Calculated properties

| formula | symmetry | system | method | result | observed |
|---|---|---|---|---|---|
| SrCaAg2P2 | P-3m1, no. 164 | - | HSE06 | calculated electronic band gap 0.8 eV | - |
| NaInSnCl4 | P21/m, no. 11 | Mössbauer signal from 119Sn nuclei | r2SCAN+rVV10 | chemical isomer shift of tin relative to SnO2 or CaSnO3 3.46 mm/s; quadrupole splitting (QS) at the Sn site 1.77 mm/s; V_zz at the Sn nucleus -20.8 ×10²¹ V/m²; EFG asymmetry parameter η at the Sn site 0.42 | - |
| TlScVCl6 | P-31c, no. 163 | - | r2SCAN + spin-orbit coupling | magnetic anisotropy constant K -0.013 MJ/m³; MCA energy -0.021 meV per magnetic atom | - |
| LaZrGa | P4/nmm, no. 129 | - | r2SCAN | electronic DOS at the Fermi energy 0.95 per eV per atom | - |
| Y2MgSe | R-3m, no. 166 | - | r2SCAN+rVV10 | lightness (L*) 75; CIELAB a* 1; yellowness (b*) 2; chroma C* 2 | - |
| dicopper sulfide | R-3m, no. 166 | - | r2SCAN + spin-orbit coupling | r2SCAN E_g w/ SOC 1.00 eV | Cu2S (phase not stated): band gap 1.2 eV |
| ScNiIr2 | P4/mmm | - | r2SCAN | bulk modulus 229 GPa | - |
| In4SbTe3 | I4/mmm | - | r2SCAN+rVV10 | ρλ product along the least favorable axis 17.9 ×10⁻¹⁶ Ω m² | - |
| SrLaSi2 | Cmcm, no. 63 | - | r2SCAN | stiffness coefficient c11 105 GPa; stiffness coefficient c12 27.2 GPa; stiffness coefficient c13 43.7 GPa; stiffness coefficient c22 67.9 GPa; stiffness coefficient c23 9.5 GPa; stiffness coefficient c33 128 GPa | - |
| La6Rh4Pd | I-42m, no. 121 | - | r2SCAN | reflectivity (450 nm) 51 %; reflectivity (550 nm) 53 %; reflectivity (633 nm) 53 %; reflectivity (650 nm) 53 % | - |
| monoclinic double perovskite Sr2CaMoO6 | - | - | r2SCAN | m_e* (DOS) 1.7 m_0; conduction-band effective DOS at 300 K 5.4e+19 per cm³; energy distance from the lowest conduction band to the next 0.00 eV; hole effective mass m_h* 11 m_0; m*_DOS,h 19 m_0; N_v at 300 K 2.1e+21 per cm³ | - |
| SrCo12B6 | R-3m, no. 166 | - | r2SCAN | mean atoms-in-molecules (AIM) basin volume for Sr 16.0 Å^3; mean atoms-in-molecules (AIM) basin volume for Co 10.5 Å^3; mean atoms-in-molecules (AIM) basin volume for B 8.1 Å^3 | - |
| CaY3Bi4 | P2/c, no. 13 | - | r2SCAN+rVV10 | plasma energy ħω_p 2.73 eV; r.m.s. Fermi speed 5.42 ×10⁵ m/s; ρλ 38.9 ×10⁻¹⁶ Ω m²; lowest Drude plasma frequency 2.38 eV; ω_p,max 2.98 eV; ρλ product along the best axis 33.0 ×10⁻¹⁶ Ω m² | - |
| Pd3CuGa | Cmcm, no. 63 | - | r2SCAN | plasma energy ħω_p 5.49 eV; r.m.s. Fermi speed 7.77 ×10⁵ m/s; ρλ 13.6 ×10⁻¹⁶ Ω m²; lowest Drude plasma frequency 5.16 eV; ω_p,max 5.86 eV; ρλ product along the best axis 12.4 ×10⁻¹⁶ Ω m² | - |
| ErBiGeO5 | Pbca | - | r2SCAN | average Er Bader charge 2.26 e; average Bi Bader charge 1.95 e; average Ge Bader charge 2.45 e; average O Bader charge -1.33 e | - |
| V3Cr3Ge2 | R32 | - | r2SCAN | V magnetic moment -0.53 μ_B; Cr magnetic moment 0.83 μ_B | - |
| NiPtO3 | R-3, no. 148 | - | r2SCAN+U | electron effective mass m* 3.00 m_0 | - |
| Sr4As2O | P21/m | - | r2SCAN+rVV10 shifted to the HSE06 gap | long-wavelength index of refraction 2.72; clamped-ion dielectric permittivity ε(∞) 7.38; refractive index n (λ = 589 nm) 3.16; long-wavelength birefringence 0.234; birefringence at 589 nm 0.347; lowest photon energy with direct absorption coefficient α_dir ≥ 1 μm⁻¹ 1.33 eV | - |
| Cm2O2S | P-3m1, no. 164 | - | r2SCAN shifted to the HSE06 gap | n_⊥c (λ = 589 nm) 2.38; c-axis refractive index at 589 nm 2.39 | - |
| Ba3Sr2In3 | Immm, no. 71 | - | r2SCAN | ΔE_f -0.4 eV atom⁻¹ | - |
| BaCa2LaNi | P4/mmm | - | r2SCAN | 3d orbital population per Ni atom (occupied states) 9.0; centroid of the occupied Ni 3d PDOS (E_F = 0) -1.93 eV | - |
| Mg4ZnSe5 | R3m, no. 160 | - | r2SCAN + spin-orbit coupling | hole-band spin splitting 0.00 meV; conduction-electron spin splitting 0.00 meV | - |
| CoPd2Pt | P4mm, no. 99 | - | r2SCAN | mean atoms-in-molecules (AIM) basin volume for Co 10.1 Å^3; mean atoms-in-molecules (AIM) basin volume for Pd 15.0 Å^3; mean atoms-in-molecules (AIM) basin volume for Pt 16.4 Å^3 | - |
| BaDy2Se4 | Pnma, no. 62 | - | r2SCAN+rVV10 | average Ba Bader charge 1.45 e; average Dy Bader charge 1.90 e; average Se Bader charge -1.31 e | - |